Computed values

DFT (LDA) gives InPd3 (Pm-3m) (uniaxial strain ε = +0.8% along [110]) a calculated band gap of 0.00 eV.
r2SCAN+D3(BJ)-ATM gives Cs2CdS2 (Ibam) (-1.6% biaxial strain in the (010) plane) a mean electronic relative permittivity of 3.796 and a long-wavelength refractive index (mean over directions) of 1.948.
AM05+U predicts that MgZn2CdTe4 (Pm) has a mean electron mass of 0.11 m_e.
r2SCAN+D3(BJ) gives F6NO2Ru (Cmmm) a largest spin moment on one atom of 1.825 μB.